First-principles data

the aqueous cleavage of the W-O bond of WO2(OH)-OWO2OH (a cluster model of WO3) by HF2⁻ with NH4⁺, 3 further explicit waters, etchant at 1 mol/L, its parts already together, a path on which the metal first binds the new group | ωB97M-V/SMD//B3LYP-D4 (remark: this method missed its lab check; the vibrations don't confirm a saddle; includes the metal's uptake of water; the metal may hold too few waters; forms with a further bridge, which can be much lower, were left out) | Gibbs energy ΔG of the W–O bond-breaking transition state TS3 at 25 °C referenced to infinitely separated reactants -51.4 kJ mol⁻¹
B(CH3)2(OCH3) + CH3OH → B(CH3)(OCH3)2 + CH4 (gas-phase protonolysis) | transition-state theory with Eckart tunneling on PBE0-D3(BJ)//ωB97X-D3(BJ) (remark: the same calculation in ωB97M-V missed its lab check on rates) | log10 of the bimolecular rate constant in cm³/(molecule·s) at 100 °C (high-pressure limit) -29.8 | log10 of the bimolecular rate constant in cm³/(molecule·s) at 200 °C (high-pressure limit) -26.8 | log10 of the bimolecular rate constant in cm³/(molecule·s) at 300 °C (high-pressure limit) -24.7 | log10 of the bimolecular rate constant in cm³/(molecule·s) at 400 °C (high-pressure limit) -23.2
IrSi [Pnma, #62], solute Mo atoms, chemical potentials bounded by the elemental phases or spontaneous vacancy formation, competing compounds not considered | r2SCAN meta-GGA (remark: not checked against measurements) | activation energy for interstitial diffusion at equilibrium under Ir-rich conditions, referenced to the most stable site 3.62 eV | activation energy for interstitial diffusion at equilibrium under Si-rich conditions, referenced to the most stable site 4.70 eV
Ru(0001) surface with a monolayer of hydrogen adsorbed at fcc hollow sites, Si atom (bonded to 3 H, and to 3 Ru of the surface) of intact adsorbed SiH2, at a coverage of 0.99/nm² | RPBE ΔSCF on r²SCAN+rVV10 geometries (remark: not checked against measurements; a bond of the surface opens) | XPS chemical shift of Si 2p3/2 vs. Si bonded to 2 H in SiH2(g) (adsorbate-free surface work function added) -3.83 eV
a shorted capacitor of polar (Pca21) Hf0.5Zr0.5O2 (001) between Mo(110) electrodes, 8 cation planes thick, ordered alloy, bcc Mo strained to fit the film, abrupt single-domain model, polarization counted from cubic fluorite, polarized from bottom to top, with one added H atom between cation planes 4 and 5 from the bottom, one per 79 Å², neutral cell, planes counted from the interface that the polarization points away from | r²SCAN+rVV10 (remark: not checked against measurements) | LDOS at EF (cation plane 7) 0.0099 per eV per cation | LDOS at EF (cation plane 8) 0.17 per eV per cation
wurtzite Al0.75Sc0.25N with Ca on 8.33% of the cation sites and Ti on 8.33% of the cation sites, stress-free, one quasi-random Al28Sc12Ti4Ca4N48 cell, lowest unconstrained path found for polarization reversal in 48 formula units | HSE06 on r²SCAN+rVV10 geometries | calculated band gap (at the transition state) 2.9 eV
bare diamond(100)-(2×1) with unbuckled dimers, etch step XeF2(g) → F (on 1 C) + XeF (on 1 C) (XeF2 breaking its Xe-F bond), in-plane cell area of 1.01 nm² | r²SCAN+rVV10 (remark: r2SCAN+rVV10's magnetism here may be an artefact) | difference in outward supercell dipole between the transition state and the starting surface (TS minus surface) -0.21 e Å | q_Hirshfeld(reacting C, TS) 0.03 e | q_Hirshfeld(reacting Xe, TS) 0.49 e | q_Hirshfeld(reacting F, TS) -0.24 e | Δμz per cell (surface with adsorbed products − initial surface, z pointing out of the surface) -0.64 e Å
(101)-oriented alpha-cristobalite SiO2 with 4.9 surface NH2 sites per nm², band of the Si-N stretch of NH2 bonded to Si (3 modes per cell) at the reacting site before the step N-H* + Hf(NEtMe)4 → N-Hf(NEtMe)3* + HNEtMe, simulation cell of 1.6 nm² | r²SCAN+rVV10 (remark: such values missed their lab check in r2SCAN+rVV10; one of several forms of this termination) | ν̃_harm of the band's lowest-wavenumber component 873 1/cm | harmonic vibrational frequency of the band's highest mode 897 1/cm | harmonic frequency (E ⊥ surface) 897 1/cm | harmonic frequency for in-plane polarization 873 1/cm
OH-terminated m-HfO2(-111) (terminal OH: 2.3 nm⁻², bridging OH: 2.3 nm⁻²), surface Hf atom (bonded to 6 O, and to F of the adsorbate; 1.6 Å below the adsorbate-free surface's top heavy atom) beside intact adsorbed SiF2, at a coverage of 0.76/nm² | HSE06 ΔSCF on r²SCAN+rVV10 geometries (remark: its lab check passed, but had no case like this; less sure for a transition metal in a compound) | EB(Hf 4f7/2) − EB(substrate Hf 4f7/2) 0.45 eV
Cl adatom on Cl-precovered (5.2 per nm²), Si-terminated TaSi2(10-12), A = 1.53 nm² | RPBE//rev-vdW-DF2 (remark: the same calculation in rev-vdW-DF2 missed its lab check on clean surfaces) | E_ads (negative if bound) -3.20 eV | shift in adsorption energy vs. the clean surface (positive if weaker) -0.09 eV
BiSbTe3 [P2/m, #10], substitutional Si on the Te site, ordered alloy, 2n site with mixed 1 Sb / 2 Bi coordination, mean neighbour distance 3.04 Å | DD-RSH-CAM (remark: an unsure finite-size correction; spin-orbit coupling matters here, and is left out; this method missed its lab check) | (0/2-) level relative to the valence band maximum 0.10 eV | (0/2-) level's depth below the conduction band minimum 0.38 eV
SiHCl3* → SiCl3* + H* on Si-terminated C54-TiSi2(111) with 8.8 Br/nm² preadsorbed, A = 1.36 nm² | harmonic transition-state theory on RPBE//rev-vdW-DF2 (remark: the layer has a lower arrangement that the search missed; the surface itself rearranges; the search may have missed a lower arrangement of the layer; may include a further rebuilding of the surface; the layer is metastable; may be too fast, as any rise to the separated fragments isn't counted) | common logarithm of the reaction probability per surface collision from the gas phase at 300 °C, layer blocking not included -23.8